Computed values

zinc(II) selenide, C_Zn, defect charge q = 0, n_def = 1 × 10^20 cm^-3, T = 300 K, RTA solution | r²SCAN + T-matrix and Boltzmann transport (remark: this method missed its lab check) | frequency below which phonons carry 50% of the heat: 1.5 THz | phonon mean free path at 50% cumulative thermal conductivity: 52 nm
bixbyite indium sesquioxide [Ia-3], Ca_In, indium site of C2 point symmetry, charge q = +1, scattering from mobile carriers omitted, [defect] = 1 × 10²⁶ m⁻³, temperature 300 K, relaxation-time approx. | PBEsol (partly with r²SCAN force constants) + T-matrix and Boltzmann transport (remark: the same calculation in r2SCAN missed its lab check on dopants that give free carriers; the defect's scattering is probably a little low) | frequency below which phonons carry 50% of the heat: 1.3 THz | phonon mean free path at 50% cumulative thermal conductivity: 130 nm
3C-carborundum [F-43m], Cl_C, defect charge +2, spin moment 1 μB, 1×10²⁰ defects per cm³, 300 K, BTE-RTA, phonon-electron scattering not included | PBEsol (partly with r²SCAN force constants) + T-matrix and Boltzmann transport (remark: the same calculation in r2SCAN missed its lab check on dopants that give free carriers; the defect's scattering is probably a little low; leaves out scattering by the defect's spin or reorientation; may not be converged in the phonon mesh; from a small supercell, whose images affect the defect strongly) | frequency below which phonons carry 50% of the heat: 2.7 THz | phonon mean free path at 50% cumulative thermal conductivity: 1200 nm
zincblende aluminium phosphide [F-43m], H_i, q = -1, defect density 1×10²⁰ cm⁻³, RTA at 300 K, without phonon-carrier scattering | PBEsol (partly with r²SCAN force constants) + T-matrix and Boltzmann transport (remark: the same calculation in r2SCAN missed its lab check on dopants that give free carriers; the defect's scattering is probably a little low; rough, as an atom is too loosely held to be harmonic) | frequency below which phonons carry 50% of the heat: 3.4 THz | phonon mean free path at 50% cumulative thermal conductivity: 83 nm